tetragonal (P42/nmc) ZrO2 with Ce on 6.25% of the cation sites, clamped to the polar phase's (001) plane at 0% biaxial strain, in its own lowest orientation, one quasi-random Zr30Ce2O64 cell | LDA (remark: the same calculation in r2SCAN+rVV10 missed its lab check) | tr(ε^S)/3 (static, relative) 44.4 | zero-frequency out-of-plane permittivity, strain-clamped, with in-plane fourfold axis 55.1 | smallest principal component of the clamped static dielectric tensor 20.8 | intermediate principal static dielectric constant (strain-clamped) 55.1 | highest principal static k value at fixed strain 57.1
clean Ru(0001), reaction HfCp(NMe2)3 → C11H22HfN3* + H* (by C-H scission; HfCp(NMe2)3 = (cyclopentadienyl)tris(dimethylamido)hafnium) at a full inhibitor layer of pyridine (bound by pyridine → pyridine*; 2.5 per nm²), in-plane cell area 1.57 nm², pressure of the gas 10 Pa | transition-state theory on rev-vdW-DF2//r2SCAN+rVV10 (remark: not checked against measurements; a product has no bond to the surface, and might desorb; an unconfirmed saddle; with estimated vibrations) | log10 of the reverse rate constant in s⁻¹ at 250 °C 11.4